{"compound": "am-SiO2 with a surface OH concentration of 4.1 per nm²", "system": "C atom (bonded to 3 H and C; C-C 1.53 Å; one of 2 alike) of intact adsorbed Hf(NEtMe)4, surface coverage 0.69 nm⁻²", "method": "HSE06 ΔSCF on r2SCAN+rVV10 geometries", "remark": "not checked against measurements; one small patch, and a learned potential made the glass; the surface is metastable, as it has a lower form; at best metastable, as a reacted form is lower", "core-level C 1s binding-energy shift (relative to C bonded to 3 H and C in gaseous Hf(NEtMe)4) [eV]": 0.31}
{"compound": "a-Si3N4 slab terminated by NH2 (4.3 nm⁻²) and NH (4.3 nm⁻²)", "system": "RuO4 adsorbed on a full inhibitor layer of 1,2,4-triazole (bound by triazole + NH2* → C2H2N3* + NH3; 3.4 per nm²), cell footprint 1.16 nm²", "method": "transition-state theory on HSE06-D3(BJ)//r2SCAN+rVV10", "remark": "not checked against measurements; one patch of a glass that a learned potential made; the slab has a lower form; with estimated vibrations", "Arrhenius activation energy of molecular desorption (250 °C) [eV]": 0.52, "log10 of the rate constant of molecular desorption in s⁻¹ (150 °C)": 9.1, "log10 of the rate constant of molecular desorption in s⁻¹ (250 °C)": 10.4, "log10 of the rate constant of molecular desorption in s⁻¹ (350 °C)": 11.1}
{"compound": "InAs (F-43m) with Te on 6.25% of the As sites (1.1×10²¹ cm⁻³)", "system": "periodic array of neutral dopants, at the undoped r2SCAN+rVV10 lattice, no spin-orbit coupling", "method": "r²SCAN", "remark": "the same calculation in HSE06 missed its lab check", "calculated change in the band gap (undoped host with as many electrons in jellium) [eV]": -0.015}
{"compound": "Co/Si-terminated CoSi(100) with adsorbed SiH3CH3", "method": "detailed balance with unit sticking on r2SCAN+rVV10//rev-vdW-DF2", "remark": "the same calculation in rev-vdW-DF2 missed its lab check on binding energies; the slab's lower magnetic state isn't used", "log10 of the desorption rate constant in s⁻¹ (200 °C)": 1.2, "log10 of the desorption rate constant in s⁻¹ (300 °C)": 3.8, "log10 of the desorption rate constant in s⁻¹ (400 °C)": 5.6}
{"compound": "W2CoB2", "space_group": "Immm", "system": "(101) top surface, current along [11-1], single crystal with fully diffuse surfaces", "method": "r2SCAN + a Boltzmann size-effect model", "remark": "not checked against measurements; its bulk resistivity comes from a calculation that missed its lab check", "square-wire resistivity at 295 K (5 nm wide) [μΩ cm]": 46.6, "square-wire resistivity at 295 K (10 nm wide) [μΩ cm]": 33.5, "square-wire resistivity at 295 K (20 nm wide) [μΩ cm]": 27.0}
{"compound": "amorphous phase of In-Ga-Zn-O with 3:2:1 cation stoichiometry", "system": "In atom (bonded to 6 O; 2.29 Å from the defect) at an O vacancy holding one H (charge -1; as H on metal; the missing O was bonded to 2 In and 2 Ga; nearest metals In at 2.0 Å, In at 2.3 Å, Ga at 2.3 Å, Ga at 2.3 Å and In at 2.9 Å)", "method": "HSE06 on r2SCAN geometries", "remark": "such values missed their lab check, which had only other elements; a learned potential made the glass; it may ionize in a larger cell; metals trap two of the electrons, and in HSE06 such forms are almost never as stable as charge +1", "quadrupole coupling C_Q of ¹¹⁵In [MHz]": 157}
{"compound": "cleavage of the Si–O bond in the Ti silicate model cluster Si(OH)3-OTi(OH)3 by aqueous HF2⁻", "system": "3 extra explicit H2O, [etchant] = 1 M, associative alternative to the lowest pathway found", "method": "ωB97M-V/SMD//B3LYP-D4", "remark": "this method missed its lab check; the metal has fewer neighbors than in many solids, so may react far more easily than its film; the metal may hold too few waters; forms with a further bridge, which can be much lower, were left out", "Gibbs energy barrier at 25 °C (largest rise from the reactants or any minimum reached first) [kJ/mol]": 54.1}
{"compound": "zinc and niobium co-doped GaN, rocksalt phase, at 25% and 12.5% of the cation sites, respectively", "system": "zero stress, one Ga30Zn12Nb6N48 special quasirandom structure (SQS)", "method": "LDA", "remark": "not checked against measurements", "lattice constant a [Å]": 4.247}